At the HSE06 level, an O dangling bond (backed by one Si) with added H near the interface of SiO2 on Si(001) under 1.5% biaxial tension (distance from interface 1 into the amorphous SiO$_{2}$: 5.4 Å) (remark: one site in one model; a lower structure may be missing; this method missed its lab check) shows a hydrogen binding energy relative to the interstitial 5.2 Å inside amorphous SiO$_{2}$, with the Fermi level at the silicon valence band maximum (positive if bound) of 3.50 eV, a H dissociation energy to an interstitial site 5.2 Å into a-SiO$_{2}$, E$_{F}$ at the silicon midgap (positive if bound) of 3.50 eV and a H dissociation energy to an interstitial site 5.2 Å into a-SiO$_{2}$, E$_{F}$ at the Si CBM (positive if bound) of 3.50 eV.